{"formula": "rock-salt TiC", "sg": "Fm3̄m, No. 225", "case": "-1% [001] uniaxial strain", "xc": "GFN1-xTB (tight binding)", "frequency of the lowest Γ-point optical mode (negative values denote imaginary frequencies) [cm⁻¹]": 371.8}
{"formula": "rutile SnO2", "sg": "P42/mnm", "case": "-2% biaxial strain in the (001) plane", "xc": "rigid-ion Morse (force field)", "frequency of the lowest Γ-point optical mode (negative values denote imaginary frequencies) [cm⁻¹]": 148.6}
{"formula": "ordered CuInS₁.₅Se₀.₅", "sg": "C2, No. 5", "case": "+1% uniaxial deformation along [010], cell otherwise fixed", "xc": "PET-OMAD-S+D3(BJ) (machine-learned potential)", "frequency of the lowest Γ-point optical mode (negative values denote imaginary frequencies) [cm⁻¹]": 59.26}
{"formula": "ordered In₀.₅Al₀.₅P", "sg": "P4̄m2, No. 115", "case": "+1.6% [001] uniaxial strain", "xc": "GGA-PBEsol", "frequency of the lowest Γ-point optical mode (negative values denote imaginary frequencies) [cm⁻¹]": 97.31, "average high-frequency dielectric constant": 9.579}
{"formula": "TiSiO₄", "sg": "Cmmm, No. 65", "xc": "GGA-PBE", "frequency of the lowest Γ-point optical mode (negative values denote imaginary frequencies) [cm⁻¹]": 25.51}
{"formula": "CoMo", "sg": "P4/mmm, No. 123", "xc": "LDA", "frequency of the lowest Γ-point optical mode (negative values denote imaginary frequencies) [cm⁻¹]": 184.1}
{"formula": "Al₃NP₂", "sg": "P3m1, No. 156", "xc": "r2SCAN+rVV10", "frequency of the lowest Γ-point optical mode (negative values denote imaginary frequencies) [cm⁻¹]": 98.67}
{"formula": "GaBiO₃", "sg": "Imma, No. 74", "xc": "SevenNet-l3i5 (machine-learned potential)", "frequency of the lowest Γ-point optical mode (negative values denote imaginary frequencies) [cm⁻¹]": -98.38}